Computed values

transition-state theory on ωB97M-V//r²SCAN+rVV10 gives the reaction O-H* + AlEt3 → O-AlEt2* + C2H6 (AlEt3 = triethylaluminium) at a full inhibitor layer of (dimethylamino)trimethylsilane (bound by SiMe3(NMe2) + H* → SiC3H9* + C2H7N; 2.8 per nm²) on amorphous SiO$_2$ with 4.1 OH/nm² (in-plane cell area 1.45 nm², pressure of the gas 10 Pa) (remark: not checked against measurements; one patch of a glass that a learned potential made; the slab has a lower form; with estimated vibrations) a Arrhenius activation energy of the reaction from the adsorbed state (250 °C) of 1.60 eV, a log10 of the rate constant of the reaction from the adsorbed state in s⁻¹ (250 °C) of -5.5, a log10 of the reverse rate constant in s⁻¹ (250 °C) of -19.4 and a log10 of the reaction probability per collision (250 °C) of -16.4.